Formula	Space group	Method	Shear elastic modulus [GPa]	Elastic modulus (E) [GPa]	ν	Density [g/cm³]	Bulk modulus of elasticity [GPa]	A^U
Co4 Ge2 Sn4 Y1	I-42m	r2SCAN meta-GGA	55.3	144	0.30	8.21	121	1.4
HoSe2	P4/nmm	r2SCAN meta-GGA	40.0	104	0.30	7.94	84.9	0.27
PaOBr3	C2/m	r2SCAN+rVV10	9.5	24.5	0.29	5.62	16.9	4.2
Pd8 V1	I4/mmm	r2SCAN meta-GGA	63.7	171	0.34	11.4	181	1.2
Sb2 Sn1 Zr6	P-62m	r2SCAN meta-GGA	51.9	135	0.31	7.32	115	0.06
C11H8Cl2N2OZn	C2/c	r2SCAN+rVV10	6.6	17.2	0.31	1.85	13.2	1.6
Ge1 Hf1 Mn1	P-62m	r2SCAN meta-GGA	82.0	202	0.23	10.2	124	0.34
CoMnO4	C2/c	r2SCAN+U	72.1	178	0.24	4.66	113	0.35